Ba2Mg3Ga2 [C2/m] | r2SCAN meta-GGA | modulus of elasticity in shear 18.5 GPa | elastic modulus 45.8 GPa | negative ratio of transverse to axial strain 0.24 | mass density 3.88 g/cc | bulk modulus (K) 29.3 GPa | elastic anisotropy index Aᵁ 0.44
ZrCoRuAl [F-43m] | r2SCAN meta-GGA | modulus of elasticity in shear 108 GPa | elastic modulus 267 GPa | negative ratio of transverse to axial strain 0.23 | mass density 7.95 g/cc | bulk modulus (K) 166 GPa | elastic anisotropy index Aᵁ 0.01
K2NaCrO4 [I-4] | r²SCAN+U | modulus of elasticity in shear 10.3 GPa | elastic modulus 28.4 GPa | negative ratio of transverse to axial strain 0.38 | mass density 2.76 g/cc | bulk modulus (K) 38.6 GPa | elastic anisotropy index Aᵁ 15
Pd8Si2As [C2/m] | r2SCAN meta-GGA | modulus of elasticity in shear 41.0 GPa | elastic modulus 114 GPa | negative ratio of transverse to axial strain 0.39 | mass density 10.1 g/cc | bulk modulus (K) 167 GPa | elastic anisotropy index Aᵁ 1.4
Sb2Se [C2/m] | r²SCAN+rVV10 | modulus of elasticity in shear 22.1 GPa | elastic modulus 56.3 GPa | negative ratio of transverse to axial strain 0.27 | mass density 6.23 g/cc | bulk modulus (K) 40.8 GPa | elastic anisotropy index Aᵁ 2.6
ZnIn2Ga6 [P2/m] | r2SCAN meta-GGA | modulus of elasticity in shear 13.3 GPa | elastic modulus 36.9 GPa | negative ratio of transverse to axial strain 0.39 | mass density 6.70 g/cc | bulk modulus (K) 54.5 GPa | elastic anisotropy index Aᵁ 1.7
Ba5Al9 [R-3m] | r2SCAN meta-GGA | modulus of elasticity in shear 30.0 GPa | elastic modulus 71.6 GPa | negative ratio of transverse to axial strain 0.19 | mass density 3.94 g/cc | bulk modulus (K) 39.0 GPa | elastic anisotropy index Aᵁ 0.21
Ba3SrNi [Pm-3m] | r2SCAN meta-GGA | modulus of elasticity in shear 9.0 GPa | elastic modulus 22.3 GPa | negative ratio of transverse to axial strain 0.24 | mass density 3.72 g/cc | bulk modulus (K) 14.5 GPa | elastic anisotropy index Aᵁ 0.06
Mg6Ga5Sn [Immm] | r2SCAN meta-GGA | modulus of elasticity in shear 23.3 GPa | elastic modulus 61.0 GPa | negative ratio of transverse to axial strain 0.31 | mass density 4.41 g/cc | bulk modulus (K) 53.0 GPa | elastic anisotropy index Aᵁ 0.18
YNiCu [Pmma] | r2SCAN meta-GGA | modulus of elasticity in shear 23.3 GPa | elastic modulus 64.8 GPa | negative ratio of transverse to axial strain 0.39 | mass density 6.62 g/cc | bulk modulus (K) 92.7 GPa | elastic anisotropy index Aᵁ 0.54
AgMgSnSe4 [Imma] | r²SCAN+rVV10 | modulus of elasticity in shear 15.7 GPa | elastic modulus 42.3 GPa | negative ratio of transverse to axial strain 0.35 | mass density 5.65 g/cc | bulk modulus (K) 38.1 GPa | elastic anisotropy index Aᵁ 1.6
Mg4PdAu3 [R-3m] | r2SCAN meta-GGA | modulus of elasticity in shear 37.2 GPa | elastic modulus 98.8 GPa | negative ratio of transverse to axial strain 0.33 | mass density 9.68 g/cc | bulk modulus (K) 95.2 GPa | elastic anisotropy index Aᵁ 1.7
Cs2ZnI4 [Pnma] | r²SCAN+rVV10 | modulus of elasticity in shear 4.7 GPa | elastic modulus 12.5 GPa | negative ratio of transverse to axial strain 0.33 | mass density 4.41 g/cc | bulk modulus (K) 12.1 GPa | elastic anisotropy index Aᵁ 0.44
Y5Si2Sb2 [Cmce] | r²SCAN+rVV10 | modulus of elasticity in shear 39.0 GPa | elastic modulus 97.5 GPa | negative ratio of transverse to axial strain 0.25 | mass density 5.32 g/cc | bulk modulus (K) 64.3 GPa | elastic anisotropy index Aᵁ 0.73
Co5Mn3O16 [Cm] | r²SCAN+U | modulus of elasticity in shear 87.9 GPa | elastic modulus 222 GPa | negative ratio of transverse to axial strain 0.26 | mass density 5.15 g/cc | bulk modulus (K) 154 GPa | elastic anisotropy index Aᵁ 0.13
Ca4PdGe3 [Pmm2] | r2SCAN meta-GGA | modulus of elasticity in shear 29.2 GPa | elastic modulus 73.2 GPa | negative ratio of transverse to axial strain 0.25 | mass density 4.05 g/cc | bulk modulus (K) 49.0 GPa | elastic anisotropy index Aᵁ 0.08